Ag₁₃In₂ (P1̄); r2SCAN meta-GGA; bare plasma frequency ωpl 7.02 eV; r.m.s. Fermi speed 11.4 ×10⁵ m/s; ρ0 × λ 11.9 ×10⁻¹⁶ Ω m²; smallest intraband plasma frequency 6.76 eV; Drude plasma energy (maximum over directions) 7.39 eV; product of bulk resistivity and mean free path (ρ0λ) along the optimal axis 10.7 ×10⁻¹⁶ Ω m²
CoGaInO₄ (Imma); r²SCAN+U; In quadrupolar coupling constant CQ (absolute value) 45.5 MHz; highest pure quadrupole resonance frequency of indium 7.08 MHz; principal component of the electric field gradient at the gallium site -1.36 ×10²¹ V/m²; Ga quadrupolar asymmetry parameter ηQ 0.76; Ga quadrupolar coupling constant CQ (absolute value) 5.61 MHz; highest pure quadrupole resonance frequency of gallium 3.07 MHz
C₁₈H₁₈N₄O₄ (P1̄); r²SCAN+rVV10; 2p-projected electron count per C site in the occupied bands 2.8; occupied C 2p band centre relative to the VBM -4.35 eV; 1s-projected electron count per H site in the occupied bands 0.7; occupied H 1s band centre relative to the VBM -4.92 eV; 2p-projected electron count per O site in the occupied bands 4.4; occupied O 2p band centre relative to the VBM -3.21 eV
GaO₂Sn (R3̄m); r2SCAN meta-GGA; ε″ (interband, 3 eV) 1.5; ε″ (interband, 5 eV) 3.3
La₃PtRh₈ (R3̄m); r2SCAN meta-GGA; mean Bader basin volume V_Bader of La 19.7 Å^3; mean Bader basin volume V_Bader of Rh 17.3 Å^3; mean Bader basin volume V_Bader of Pt 20.9 Å^3
LiTl3Mn2Br9 (P-3m1); r²SCAN+U+rVV10; on-site magnetic moment m_Mn 4.28 μB
C14H18Cl2N2O2Pd (P21/c); r²SCAN+rVV10 shifted to the HSE06 gap; zero-frequency electronic refractive index 1.81; high-frequency relative permittivity 3.28; RI at 589 nm 1.87; double refraction at long wavelengths 0.248; Δn at 589 nm 0.297; Vd 18
Cs3CeSc2S6 (C2/m); r²SCAN+rVV10; ΔEf -2.03 eV atom⁻¹
Sc2ZrPdO (P4/mmm); r2SCAN meta-GGA; σ_abs/V for a small spherical nanoparticle in water at λ = 400–700 nm 22 μm²/μm³; σ_abs/V for a small spherical nanoparticle in water at λ = 700–1350 nm 7.0 μm²/μm³
Zr6P5 (C2/m); r2SCAN meta-GGA; density of states at the Fermi energy 0.48 per eV per atom
Rb3Ca2US6 (C2/m); HSE06 hybrid DFT; computed E_gap 2.92 eV
ZrTi3Sb2 (Pmc21); r2SCAN meta-GGA; 4d-projected electron count per Zr site in the occupied bands 3.4; occupied Zr 4d band center relative to the Fermi level -2.13 eV; 3d-projected electron count per Ti site in the occupied bands 3.0; occupied Ti 3d band center relative to the Fermi level -1.52 eV; 5s-projected electron count per Sb site in the occupied bands 1.5; occupied Sb 5s band center relative to the Fermi level -10.53 eV
Ir₂Ni₈Zn (C2/m); r2SCAN meta-GGA (remark: metallic, and in good metals electrons carry most of the heat); B/G 2.21; longitudinal elastic wave velocity (vl) 5.47 km/s; transverse acoustic velocity 2.91 km/s; average elastic wave velocity vm 3.25 km/s; characteristic Debye temperature Θ 429 K; κ_min 1.2 W/(m K)
AlBaPt₂Sn (P2₁/m); r2SCAN meta-GGA; lightness in the CIE L*a*b* color space 80; a* value -3; b* (CIELAB color) 12; CIE 1976 a,b chroma 13
BaFeMo₂O₈ (C2/m); r²SCAN+U; electron band mass 2.10 m_0
ScGa3 (R-3m); r2SCAN meta-GGA; density of states at the Fermi energy 0.26 per eV per atom
FeSiV (Pnma); r2SCAN meta-GGA; logarithmic derivative of the magnetic moment with respect to volume 2.29; bulk modulus −V(∂P/∂V) 171 GPa
InO₆TaV (C2/c); r²SCAN+U; electron effective mass mn* (density of states) 2.8 m_0; electron effective density of states (Nc) at 300 K 1.2e+20 cm⁻³; separation between the lowest conduction band and the next one of the same spin 0.08 eV; energy of the opposite-spin conduction band minimum above the CBM 0.62 eV; effective hole mass 11 m_0; m*_DOS,h 13 m_0
Cs₄F₁₂RbZn₃ (Im3̄m); r2SCAN meta-GGA; computed E_gap 0.00 eV
ZrCuGa2 (P4/mmm); r2SCAN meta-GGA; mean atomic volume 16.0 Å³/atom
Mo₂O₁₂Y₅ (Pmn2₁); r²SCAN+U; G-modulus 71.3 GPa; Young's modulus E 186 GPa; Poisson's ratio (μ) 0.31; ρ 5.47 g/cm³; bulk modulus −V(∂P/∂V) 160 GPa; universal anisotropy 0.15
FeMn₆N₂Sn (P4/mmm); r2SCAN meta-GGA; mean ε2 over 800–2500 nm (interband only, no Drude term) 29
Cu₃Pt₄Ti₂ (C2/m); r2SCAN meta-GGA; mean atomic volume 14.0 Å³/atom
AgAuGaSc (F4̄3m); r2SCAN meta-GGA; 3d-projected electron count per Sc site in the occupied bands 2.0; occupied Sc 3d band center relative to the Fermi level -2.45 eV; 4d-projected electron count per Ag site in the occupied bands 9.8; occupied Ag 4d band center relative to the Fermi level -5.49 eV; 5d-projected electron count per Au site in the occupied bands 9.6; occupied Au 5d band center relative to the Fermi level -5.24 eV
O₄PdZn₂ (Imma); r²SCAN shifted to the HSE06 gap; zero-frequency electronic refractive index 2.42; high-frequency relative permittivity 5.85; RI at 589 nm 2.61; double refraction at long wavelengths 0.119; Δn at 589 nm 0.126; optical absorption edge at 1 μm⁻¹ (direct transitions only) 2.50 eV
MnO₅PV (P1̄); r²SCAN+U; mean Bader basin volume V_Bader of Mn 12.9 Å^3; mean Bader basin volume V_Bader of V 8.1 Å^3; mean Bader basin volume V_Bader of P 2.8 Å^3; mean Bader basin volume V_Bader of O 13.7 Å^3
La3Pd2Sn3 (Cmcm); r2SCAN meta-GGA; σ_abs/V for a small spherical nanoparticle in water at λ = 400–700 nm 16 μm²/μm³; σ_abs/V for a small spherical nanoparticle in water at λ = 700–1350 nm 5.7 μm²/μm³
Ga₃IrLa₃Sn₂ (P6̄2m); r2SCAN meta-GGA; 5d-projected electron count per La site in the occupied bands 2.2; occupied La 5d band center relative to the Fermi level -2.44 eV; 4f-projected electron count per La site in the occupied bands 0.2; occupied La 4f band center relative to the Fermi level -1.90 eV; 5d-projected electron count per Ir site in the occupied bands 7.9; occupied Ir 5d band center relative to the Fermi level -2.86 eV
AgAu₅Mg₆ (Cmmm); r2SCAN meta-GGA; R(450 nm) 87 %; R(550 nm) 87 %; R(633 nm) 85 %; R(650 nm) 85 %
Al₃AuMg₂ (P6₃/mmc); r2SCAN meta-GGA; Al quadrupolar coupling constant CQ (absolute value) 1.91 MHz; highest pure quadrupole resonance frequency of aluminum 0.538 MHz
ErNa₂O₈PW (Ibca); r2SCAN meta-GGA; principal component of the electric field gradient at the phosphorus site 1.47 ×10²¹ V/m²; P quadrupolar asymmetry parameter ηQ 0.17
AlTa6C3S6 (C2/m); r2SCAN meta-GGA; Fermi-level DOS projected onto Al 3p orbitals (per eV per Al atom) 0.039; Fermi-level DOS projected onto Ta 5d orbitals (per eV per Ta atom) 0.47; Fermi-level DOS projected onto C 2p orbitals (per eV per C atom) 0.052; Fermi-level DOS projected onto S 3p orbitals (per eV per S atom) 0.098